r2SCAN meta-GGA predicts that Pca2_1 Hf$_{0.5}$Zr$_{0.5}$O$_{2}$:(Y,Ge) with 12.5% Y and 6.25% Ge on the cation sublattice and 3.12% charge-compensating V_O on the O sublattice (fully relaxed Hf$_{13}$Zr$_{13}$Y$_{4}$Ge$_{2}$O$_{62}$ supercell, one special quasi-random structure) (remark: not checked against measurements) has a mean electronic dielectric constant of 4.65.

rev-vdW-DF2//r2SCAN+rVV10 gives the reaction Hf(NEtMe)4 → HfC12H32N4(H)* (in which the surface's O-H bond parts, with what it took from the surface in brackets; Hf(NEtMe)4 = tetrakis(ethylmethylamido)hafnium) at a full inhibitor layer of acetylacetone (enol) (bound by Hacac + OH* → C5H7O2* + H2O; 3.3 per nm²) on amorphous HfO$_{2}$ with 6.7 OH/nm² (1.19 nm² of surface per supercell) (remark: not checked against measurements; one patch of a glass that a learned potential made) a transition-state energy relative to the separated reactants of 0.88 eV and an increase in TS energy caused by the inhibitor, relative to the uninhibited surface, each at its best site of 2.11 eV.

optB88-vdW//rev-vdW-DF2 gives the reaction AlBr2* → AlBr* + Br* on Al-terminated γ-TiAl(110) (remark: this method puts whole depositions too far uphill) a reaction energy relative to isolated adsorbed species, without coadsorbate interactions of 0.21 eV.

transition-state theory on r2SCAN+rVV10 predicts that the reaction [C4H9S]* + HfCl4 → Cl* + [C4H9S]HfCl3 at a full inhibitor layer of butanethiol (bound by BuSH + OH* → C4H9S* + H2O; 4.1 per nm²) on a-MoO$_{3}$ surface (4.1 OH nm⁻²) representing the native oxide of molybdenum (1.46 nm² supercell, gas pressure 10 Pa) (remark: not checked against measurements; from a constrained structure, not a true saddle; one patch of a glass that a learned potential made; the products lie above the transition state; with estimated vibrations) has an Arrhenius activation energy of the reaction from the adsorbed state at 250 °C of 1.22 eV, a log10 of the pre-exponential factor for the reaction from the adsorbed state in s⁻¹ at 250 °C of 13.1, a log k (base 10, k in s⁻¹) for the surface reaction from the adsorbed state at 250 °C of 1.3 and a log10 of the probability of reaction per gas-surface collision at 250 °C of -11.1.

HSE06 hybrid DFT gives interstitial H in a stack of amorphous HfO2 and amorphous SiO2 between TiN(001) electrodes with 1.7 more O per nm² (2.3 Å from the electrode's outer plane at interface 2 (with the amorphous SiO2), 8.6×10¹³ per cm²) (remark: one site in one model) a number of electrons transferred from the defect to the electrode (Bader) of 0.46 and a net Bader charge of the H atom of 0.66 e.

HSE06 hybrid DFT gives interstitial C in β-Si$_{3}$N$_{4}$ (P6$_{3}$/m) (charge -1, spin 1/2, about Cs symmetry, nucleus: N with 1 C at 1.47 Å and 1 Si at 1.90 Å, part of the defect and with the most spin) an isotropic part of the nitrogen-14 hyperfine tensor of 25.9 MHz, a ¹⁴N anisotropic hyperfine constant b (A∥ = a + 2b) of 39.5 MHz, a quadrupolar coupling constant C$_{Q}$ for nitrogen-14 of -5.21 MHz, an asymmetry parameter η of 0.25, a Voronoi atomic spin population ρ of 0.805 electrons and a local s-channel spin population (PAW-sphere projection) of 0.019 electrons.

r2SCAN-D4/SMD//B3LYP-D4 with 12 explicit outer waters predicts that the aqueous equilibrium [Co(H2O)6]²⁺ + C6H5O7³⁻ ⇌ [Co(C6H5O7)(H2O)3]⁻ + 3 H2O (ligand, in any protonation state: citrate) (remark: the same calculation in ωB97M-V/SMD missed its lab check; the method's mean absolute error on like measurements is 1.9 log units) has a lg K for complex formation at 25 °C of 13.7.

DFT (PBEsol) gives a single F atom adsorbed on Ir(111) (remark: the same calculation in r2SCAN+rVV10 missed its lab check on barriers) a lowest hopping diffusion barrier of 0.279 eV.

ωB97M-V//ωB97X-D3(BJ) predicts that the gas-phase dissociation HfCl3(OPh)⁻ → HfCl3⁻ + OPh (remark: not checked against measurements) has an E$_{diss}$ at 0 K of 4.18 eV.

ωB97M-V/C-PCM//B3LYP-D4 predicts that the aqueous cleavage of the Si-H bond of Si(SiH3)(CH3)(OH)-H (a cluster model of silicon with carbon) by water (3 further explicit waters, in pure water, associative path) (remark: this method missed its lab check; the change with temperature is unreliable) has a log10 of the per-bond transition state theory rate in s⁻¹ at 80 °C in pure H2O of -8.2 and a log10 of the per-bond transition state theory rate in s⁻¹ at 160 °C in pure H2O of -6.0.

RPBE//rev-vdW-DF2 gives the dissociation of adsorbed PtCl into Pt and Cl adatoms on Si-terminated PtSi(011) (lattice constants b < a < c) (remark: an earlier saddle may be higher) an activation energy (E$_{a}$) relative to the adsorbed reactant state of 0.50 eV.

PBEsol ΔSCF on r2SCAN+rVV10 geometries predicts that a Ru atom (bonded to 4 W of the surface) of reacted RuO4 (split into Ru (on W) and 4 × O (on W)) on pristine tungsten (110) substrate (areal coverage of 0.88 per square nanometer) (remark: its lab check passed, but had no case like this; its calibration, in a metal, may not carry over; other products may be lower; less sure for a transition metal in a compound) has a Ru 3d5/2 binding energy (referenced to the Fermi level, calibrated to one measured line) of 278.95 eV.

rev-vdW-DF2//r2SCAN+rVV10 gives the ligand transfer O* + CCl4 → O-CCl3* + Cl*, which hands Cl to a top Ti atom (originally bonded to 5 O) on bare rutile TiO2(110) (1.15 nm² cell) (remark: not checked against measurements; other bonds change too; sensitive to the slab's thickness; the saddle may be that of another motion) an E$_{b}$,rev of 2.92 eV.

PBE0-D3(BJ)//ωB97X-D3(BJ) predicts that the gas-phase electron-impact dissociative ionization BH$_{2}$(NH$_{3}$) + e⁻ → NH$_{3}$⁺ + BH$_{2}$ + 2e⁻ (remark: not checked against measurements) has a thermochemical threshold at 0 K of 11.46 eV.

ωB97X-D3(BJ) gives the pre-reactive complex for the oxidative addition reaction Co(CO)$_{3}$ + NH$_{3}$ → CoH(NH$_{2}$)(CO)$_{3}$ in the gas phase (spin doublet) a nitrogen–hydrogen distance for the bond that the reaction cleaves of 1.02 Å, a Mayer bond order of the N–H bond broken in the reaction of 0.98, a separation of the cobalt and nitrogen atoms between which the reaction forms a bond of 2.10 Å, a Mayer bond order of the Co–N bond formed in the reaction of 0.31, a separation of the cobalt and hydrogen atoms between which the reaction forms a bond of 2.64 Å and a Mayer bond order of the Co–H bond formed in the reaction of 0.00.

rev-vdW-DF2//r2SCAN+rVV10 gives adsorbed BCl$_{3}$ on β-Ga$_{2}$O$_{3}$(010) after fluorination to 2.9 terminal plus 8.7 bridging F per nm² (molecularly adsorbed at 0.73 per nm²) (remark: not checked against measurements; the surface is metastable, as it has a lower form) an adsorption energy E$_{ads}$ (negative = exothermic) of -1.27 eV.

RPA@PBEsol//r2SCAN+rVV10 predicts that H2S adsorbed on bare InP(110) (coverage 0.68 per nm², intact) (remark: this method missed its lab check) has an adsorption energy E$_{ads}$ (negative = exothermic) of -0.66 eV.

PBEsol + Boltzmann transport with a constant mean free path gives SrZn2Ge2 (I4/mmm) (r2SCAN structure) (remark: not checked against measurements) a three-axis average of the transverse orbital MR at a field-mean free path product of 100 T nm of 3.7 %, a three-axis average of the transverse orbital MR at a field-mean free path product of 1000 T nm of 89 %, an orbital Δρ/ρ (B ∥ I, three-axis average, Bℓ = 100 T nm) of 1.9 % and an orbital Δρ/ρ (B ∥ I, three-axis average, Bℓ = 1000 T nm) of 25 %.

r2SCAN meta-GGA predicts that an O atom (bonded to 3 In; 2.67 Å from the defect) at an O vacancy (charge 0; the missing O was bonded to 2 In and 2 Zn; nearest metals In at 1.7 Å, Zn at 1.8 Å, In at 2.4 Å, Ga at 3.0 Å and Zn at 3.5 Å) in InGaZnO$_{4}$ (amorphous) (remark: such values missed their lab check; a learned potential made the glass; includes a lasting rearrangement of the glass) has a ¹⁷O quadrupolar coupling constant C_Q of 3.80 MHz and an electric field gradient asymmetry parameter of 0.68.

a collision-limit estimate on ωB97M(2)//PBE0-D3(BJ) predicts that the gas-phase reaction MoO(NH2)4 → MoO(NH2)3 + NH2 (remark: not checked against measurements) has a common logarithm of an upper bound on the high-pressure-limit rate constant in s⁻¹ at 200 °C of -5.0, a common logarithm of an upper bound on the high-pressure-limit rate constant in s⁻¹ at 300 °C of -0.7 and a common logarithm of an upper bound on the high-pressure-limit rate constant in s⁻¹ at 400 °C of 2.3.

r2SCAN meta-GGA gives the F-43m InP host with cadmium incorporated at 3.7% of the indium lattice positions (7.3×10²⁰ cm⁻³) (regular array of uncharged dopant atoms, r2SCAN+rVV10-optimized cell of the undoped host, spin-orbit effects omitted) (remark: the same calculation in HSE06 missed its lab check) an energy upshift ΔE of the fundamental absorption edge of 0.320 eV, a hole optical effective mass of 0.527 m_0 and an unscreened free-carrier plasma energy of 1.38 eV.

rev-vdW-DF2 predicts that the reaction Ru(EtCp)2* + O* → Ru(cyclo[C(CHCH3)CHCHCHCH])(EtCp)* + OH* on Ru(10-11) (remark: this method puts whole depositions too far uphill) has a reaction energy relative to isolated adsorbed species, without coadsorbate interactions of -2.36 eV.

rev-vdW-DF2 predicts that SiOC(CF$_{3}$)(CHC(CF$_{3}$)(O)) adsorbed on the Cu (111) facet (remark: some starts fell apart, so it may be short-lived) has a total net Bader charge summed over the adsorbate atoms of -0.51 e, a ΔΦ upon adsorption (1 adsorbate per 1.41 nm²) of 0.31 eV and an ω$_{max}$ of the adsorbate (harmonic) of 3096 cm-1.

r2SCAN meta-GGA gives silicon at the coincidence-lattice interface between Cu(111) and the C-terminated (-1-1-1) face of cubic 3C-SiC (one solute atom per 0.72 nm², with SiC strained -1.4% and -1.4% to fit a 13:9 surface-cell match at 13.9° rotation) (remark: not checked against measurements; an idealized interface, with no sites tried inside the SiC) a fracture-surface segregation energy of a solute in Cu, from a bulk substitutional site to the Cu fracture surface, negative if bound of -0.43 eV.